Computed values

Task: estimate the r2SCAN+rVV10 shifted to the HSE06 gap result for Tl5NpS5 (P-1).
Answer: refractive index at 589 nm nearly parallel to a* 3.41, refractive index at 589 nm in a direction 8° from the b axis 3.50 and principal refractive index at 589 nm (axis nearly normal to the ab plane) 3.98